N diffusion along the Σ9 (221)[1-10] STGB in fcc Cu by RPBE (remark: the same calculation in r2SCAN missed its lab check) => activation energy for diffusion along [1-10] (including any defect formation energy) 0.21 eV, activation energy for diffusion along [11-4] (including any defect formation energy) 0.81 eV, activation energy difference relative to bulk diffusion, along the easiest direction -0.65 eV, effective boundary activation energy with segregation, Q$_{gb}$ + E$_{seg}$, minus the bulk activation energy (lowest-Q direction) -1.04 eV